Simulation summary

formula  symmetry  case  method  remark  result
otherwise H-terminated Si(110)  -  those unreacted Si-H bonds that were held in place (9 per cell) around the step Si2H6(g) → Si2H5* + H* (at two bonded surface atoms (bare Ge and bare Ge)), lateral cell size 1.3 nm²  finite-field PBEsol  not checked against measurements; the product may have lower forms; each bond is taken as a local mode  combined infrared band strength of their stretches following the step, for polarisation normal to the surface 53 km/mol
InGaZnO4 (amorphous, 6.9 surface OH per nm²)  -  surface Ga atom (bonded to 3 O, and to N of the adsorbate; 1.1 Å below the adsorbate-free surface's top heavy atom) beside intact adsorbed SiH2(NHtBu)2, adsorption density 0.43 nm⁻²  HSE06 ΔSCF on r²SCAN+rVV10 geometries  its lab check passed, but had no case like this; one small patch, and a learned potential made the glass; the surface is metastable, as it has a lower form; its calibration, in a metal, may not carry over; a bond of the surface opens  Ga 2p3/2 binding energy (referenced to the vacuum level of the adsorbate-free surface, calibrated to one measured line) 1122.39 eV
gas-phase dissociative ionization e⁻ + MgCl(NEtMe) → MgCl⁺ + NEtMe + 2 e⁻  -  -  B2GP-PLYP-D3(BJ)//ωB97X-D3(BJ)  not checked against measurements  thermodynamic energy threshold E_thr at 0 K 10.66 eV
SiH3SiH2SiH2 adsorbed on the C6H6-precovered, Si-terminated C54-TiSi2(111) surface (1.7 C6H6/nm²)  -  simulation cell of 1.82 nm² in the surface plane  optB88-vdW//rev-vdW-DF2  the same calculation in rev-vdW-DF2 missed its lab check on clean surfaces; an adsorbed state may be short-lived; the clean surface's cell may differ in width  weakening of adsorption relative to the clean surface (positive if weaker) -0.24 eV
CH2_N defect in free-standing single-layer h-BN  -  -  hybrid DFT (HSE06)  -  favoured charge state q for EF in the middle of the gap -1 e; most positive stable charge state 1 e; smallest stable q (signed) -1 e
a 2-atom Mg cluster on α-cristobalite SiO2(101) with 2.4 OSiMe3 and 2.4 OH per nm²  -  lowest form found, unreacted with the surface  HSE06+D3(BJ)//r²SCAN+rVV10  the same calculation in r2SCAN+rVV10 missed its lab check; an atom lies within the surface  mean adsorption energy per atom relative to free atoms (positive = exothermic) 0.43 eV
gaseous SiF2(NEt2)  -  name: (diethylamido)difluorosilicon  binary-encounter-Bethe (BEB) theory on G0W0 levels//ωB97X-D3(BJ)  not checked against measurements  electron-impact total ionization cross section (TICS) at 70 eV 18.2 Å²; electron-impact total ionization cross section (TICS) at 100 eV 18.1 Å²; electron-impact total ionization cross section (TICS) at 200 eV 14.9 Å²; electron-impact total ionization cross section (TICS) at 500 eV 8.99 Å²; electron-impact total ionization cross section (TICS) at 1000 eV 5.51 Å²
amorphous gallium zinc oxide with an atomic Ga:Zn ratio of 5:1  -  O atom (bonded to 3 Ga; 3.74 Å from the defect) at interstitial H (charge +1; as a hydroxyl; nearest metals Ga at 2.3 Å, Ga at 2.3 Å, Ga at 2.5 Å, Ga at 3.3 Å and Ga at 3.3 Å)  DFT (r2SCAN)  not checked against measurements; a learned potential made the glass; without the cell's charged background, about 0.2 eV higher per unit of positive charge; with the core hole its sign may differ  O 1s binding energy shift without final-state effects, relative to the O average in the defect-free film 0.79 eV; initial-state O 1s core-level binding energy shift relative to the same atom in the defect-free structure 0.08 eV
cubic ruthenium aluminide  #221  ruthenium monovacancy complexed with the carbon interstitial  RPBE + defect scattering theory  not checked against measurements  residual resistivity per atomic percent in the dilute limit 9.71 μΩ cm per at.%
N dangling bond backed by two Si, with the N replaced by S, near the interface of Si3N4 on polar GaN  -  interface 2, GaN (000-1) (N face)/amorphous Si3N4, d = 2.5 Å into the Si3N4  TASK  one site in one model; a metastable level in HSE06; the glass itself may hold the carrier; the same calculation in HSE06 missed its lab check  +2/+1 CTL relative to the GaN VBM 0.83 eV; +1/0 CTL relative to the GaN VBM 0.91 eV
hexagonal tungsten carbide  #187  vacancy-assisted osmium migration, substitutional on the W site, paired with V_W  DFT (r2SCAN)  not checked against measurements  solute–vacancy binding energy (positive = attractive) 0.37 eV
Al0.25Ga0.75N/GaN(0001) with the Al0.25Ga0.75N coherently strained to the substrate  -  Ga atom (bonded to 3 N at 1.93 to 1.94 Å; 2.0 Å from the defect's centre; 3.6 Å into the GaN from the interface at the Ga face (0001) of GaN) at an N vacancy (charge +1; 4.2 Å into the GaN from the interface at the Ga face (0001) of GaN) in a stack  PBEsol ΔSCF on HSE06 geometries  atoms' shifts narrowly missed their lab check; one small model of the interface; the alloy is an ordered stand-in  Ga 2p binding energy shift referenced to the average in the interior of defect-free GaN 0.52 eV; initial-state contribution to the Ga 2p core-level shift relative to the mean line position inside defect-free GaN 0.93 eV; Ga 2p core-level shift due to final-state screening, measured from the interior average of the GaN with the defect absent -0.41 eV
first transition state in the aqueous cleavage of the Si-O bond of Si(OSi(OH)3)F2-OSi(OH)3 (a cluster model of SiO2) by acid hydrolysis with H3O⁺  -  3 further explicit waters, etchant at 1 mol/L, associative path; at this point: Si-O forms  ωB97M-V/SMD//B3LYP-D4  -  WBI(Si–O_leaving) 0.72; IAO-derived charge of the silicon center 2.04 e; IAO partial charge of the leaving oxygen atom -1.01 e; Wiberg bond index of the forming Si–O bond 0.21
4H-silicon carbide  -  substitutional chlorine on the carbon site complexed with substitutional arsenic on the silicon site, on h-site C and h-site Si, spin moment 0 μB for charge +2 and 1 μB for charge +1, metastable state at charge +2  hybrid DFT (HSE06)  depends on the cell's size; from an extrapolated curve; such barriers missed their lab check, and real ones can be far lower  hole capture barrier Eb (classical, CCD, initial charge state q = +1) 1.28 eV
sapphire (aluminium oxide)  -  substitutional osmium on the aluminum site, charge +3, spin 1, about C1 symmetry, nucleus: Al with 6 O at 1.78 to 2.17 Å, 2.92 Å from the atom with the most spin  hybrid DFT (HSE06)  the isotropic part lacks core polarization  aluminum-27 A-tensor principal value closest to zero 4.86 MHz; intermediate-magnitude principal value of the ²⁷Al hyperfine tensor 5.06 MHz; principal ²⁷Al hyperfine coupling of largest magnitude 8.31 MHz
amorphous In-Zn oxide (In:Zn = 1:2)  -  O atom (bonded to 1 In and 3 Zn; 4.00 Å from the defect) at interstitial H (charge +1; as a hydroxyl; nearest metals Zn at 2.4 Å, Zn at 2.5 Å, In at 2.7 Å, In at 2.7 Å and Zn at 3.0 Å)  DFT (r2SCAN)  such values missed their lab check; a learned potential made the glass  C_Q(¹⁷O) -1.42 MHz; EFG asymmetry parameter η 0.68
ferroelectric orthorhombic hafnium dioxide  -  oxygen monovacancy complexed with substitutional aluminum on the hafnium site, charge 0, spin 1/2, on the O site with 4 Hf at a mean 2.18 Å, about C1 symmetry, nucleus: O with 4 Hf at 2.12 to 2.22 Å, 2.21 Å from the atom with the most spin  r²SCAN on HSE06 geometries  the electron may be partly the host's own; in a test radical the isotropic part was over 25% off the all-electron value  isotropic ¹⁷O HFCC -17.6 MHz; anisotropic part b of the ¹⁷O hyperfine interaction (A∥ = a_iso + 2b) -4.20 MHz
adsorbate cyclo[C(CH3)CH2CH2CHCH] on a HfN(100) slab with Hf and N both in the terminating layer  -  -  rev-vdW-DF2  -  adsorbate net charge from Bader charge analysis -0.71 e; work function change upon adsorption at one adsorbate per 1.03 nm² -0.07 eV; upper end of the adsorbate's harmonic vibrational spectrum 3048 cm-1
antipolar orthorhombic (Pbca) ZrO2 with La on 12.5% of the cation sites and compensating vacancies on 3.12% of the O sites  -  clamped to the polar phase's (111) plane at +2% biaxial strain, in its own lowest orientation, one quasi-random Zr28La4O62 cell  HSE06 on r²SCAN+rVV10 geometries  not checked against measurements  calculated VBM–CBM gap (counting any defect levels) 5.08 eV
O monovacancy close to the am-SiO2/beta-Ga2O3(-201) heterointerface  -  4.2 Å into the amorphous SiO2 from interface 2, at a site bonded to 2 Si, Fermi level at the VBM of β-Ga2O3, against O2 molecules  HISS  one site in one model; not checked against measurements  defect formation energy in charge state +2 -1.47 eV; defect formation energy in charge state +1 2.26 eV; defect formation energy in charge state 0 6.53 eV
unmodified aluminum (111)  -  ordered monolayer of the alkyne C12H5F17 (R-C≡CH → RCC* + ½ H2, R = 1H,1H,2H,2H-perfluorodecyl), 1-molecule cell, 3.63 molecules/nm²  r²SCAN+rVV10 on rev-vdW-DF2 geometries  not checked against measurements; a thicker slab binds a little more weakly  monolayer formation energy per molecule from the uncoated substrate and the vapor (negative values favorable) -1.21 eV
uncovered (111) face of CoSi2 with a terminal silicon–cobalt–silicon trilayer  -  O atom (bonded to C and Ti) of intact adsorbed Ti(OMe)4, adsorption density 0.91 nm⁻²  r²SCAN ΔSCF on r²SCAN+rVV10 geometries  not checked against measurements; the hole is probably overscreened in this small cell  core-level O 1s binding-energy shift (relative to O bonded to C and Ti in gaseous Ti(OMe)4, after adding the adsorbate-free surface's work function) -0.01 eV; final-state (screening) part of the O 1s shift (relative to O bonded to C and Ti in gaseous Ti(OMe)4, after adding the adsorbate-free surface's work function) -2.21 eV
extra Co atom in amorphous sp²-bonded BN  -  charge +2, Fermi level at the gap centre, ⟨lowest-energy site⟩ averaged over the simulation cells  HSE06 on r²SCAN geometries  not checked against measurements; the glass is a bond-switching model; the glass settled further in some cells  solution energy referenced to the isolated Co atom -2.25 eV
β-silicon nitride  #176  substitutional hafnium on the silicon site complexed with substitutional carbon on the silicon site, total magnetic moment 0 μB for q = 0 and 1 μB for q = -1  DD-r²SCAN  such values missed their lab check  relaxation energy in charge state 0, from the equilibrium geometry of charge state -1 1.10 eV; Huang–Rhys factor on the q = 0 potential energy surface, starting from the q = -1 structure 18; effective phonon energy ħΩ in charge state 0, along the 0/-1 configuration coordinate 53 meV; relaxation energy in charge state -1, from the equilibrium geometry of charge state 0 0.84 eV; Huang–Rhys factor on the q = -1 potential energy surface, starting from the q = 0 structure 15; effective phonon energy ħΩ in charge state -1, along the 0/-1 configuration coordinate 47 meV